lithium iodide (LiI), (001) slab, thickness ~15 Å, Ag replacing the outermost Li atoms by GGA-PBE -> valence band maximum below the vacuum level 4.98 eV
chalcopyrite copper gallium ditelluride (#122), (110) surface plane, 8.6 Å thin film by r²SCAN -> valence band maximum below the vacuum level 4.95 eV
SnGeS₄ (#88), isolated sheet, 1-layer slab by PBE+D3(BJ) -> valence band maximum below the vacuum level 5.75 eV
Ga₂AlAs₃ (#156), (112̄0) surface plane, 10.1 Å thin film by PBE+D3(BJ) -> valence band maximum below the vacuum level 5.04 eV
ZrO2 (Pca21), (100) surface, 7.9 Å film by RPBE -> valence band maximum below the vacuum level 7.15 eV
CsTlClI (#99), (110) surface plane, 13.7 Å thin film by GGA-PBEsol -> valence band maximum below the vacuum level 4.88 eV
silver chromium disulfide (AgCrS₂) (#160), (112̄0) surface plane, 7.1 Å thin film by GGA-PBE -> valence band maximum below the vacuum level 4.93 eV
In₂GaAl₃P₃As₃ (#8), (010) surface plane, 18.2 Å thin film by HSE -> valence band maximum below the vacuum level 5.66 eV